First-principles data

ωB97M-V//ωB97X-D3(BJ) run on gas-phase reaction Hf(MeCp)2(CH3)2 + Si(OH)2(OSiH3)2 → Hf(OSi(OH)(OSiH3)2)(MeCp)(CH3)2 + MeCpH, second reactant: a molecular model of a geminal silanol; surface modeled: silica; MeCpH: 1-methylcyclopentadiene finished: transmission coefficient κ (Eckart tunneling, highest TS, 100 °C) = 2.7, transmission coefficient κ (Eckart tunneling, highest TS, 200 °C) = 1.8, transmission coefficient κ (Eckart tunneling, highest TS, 300 °C) = 1.5, transmission coefficient κ (Eckart tunneling, highest TS, 400 °C) = 1.3
GGA-PBEsol run on clean Si(001)-(2×1) surface, band of the Si-H stretch of SiH bonded to C and two Si (one mode per cell) at the reacting site after the step SiH2Cl2(g) → SiHCl2* + H* (at the two atoms of one dimer (bare Si and bare C)), computational cell 2.4 nm² in area (remark: the product may have lower forms) finished: average length of the stretching bonds = 1.506 Å
r²SCAN+rVV10 run on initially bare amorphous HfO2, after replacing 0.8 O per nm² by 2 Br each, 1.20 nm² cell (remark: one patch of a glass that a learned potential made) finished: broken back-bond count per simulation cell = 0.0
RPBE + a Boltzmann size-effect model run on LiPd2Sn (Fm-3m), averaged over orientations, single crystal with fully diffuse surfaces (remark: not checked against measurements; its bulk resistivity comes from a calculation that missed its lab check; the lattice has imaginary phonons at 295 K in one or more functionals) finished: 295 K resistivity of a 5 nm-thick film = 19.0 micro-ohm cm, 295 K resistivity of a 10 nm-thick film = 14.8 micro-ohm cm, 295 K resistivity of a 20 nm-thick film = 12.5 micro-ohm cm, 295 K resistivity of a 50 nm-thick film = 11.1 micro-ohm cm